Simulation summary

cleavage of WOCl4* into WOCl3* + Cl* on a tetragonal WSi2(112) slab terminated by Si and pre-covered by 3.2 N(CH3)2 per nm², periodic surface cell of 1.24 square nanometres by rev-vdW-DF2 (remark: the layer rearranges into a higher form than its reference, and a lower one may exist) -> dTS(W-Cl), breaking bond 3.97 Å, magnitude of the imaginary vibrational wavenumber at the saddle point, slab kept rigid 48 cm-1, total net Bader charge of the adsorbed species in the TS geometry -1.75 e, ZPE(TS) − ZPE(reactant state) -0.01 eV